First-principles data

With r2SCAN+rVV10, we obtain for B2H6 on hydroxylated w-ZnO(0001) with 5.6 bridge-bonded OH per nm² (molecularly adsorbed at 0.92 per nm²) (remark: the slab has an unscreened polarization field; at best metastable, as a reacted form is lower in r2SCAN+rVV10) a shortest adsorbate-surface H(ads)···O(surf) contact (non-bonded) of 2.22 Å and a largest change in B-H bond length on adsorption of 0.007 Å.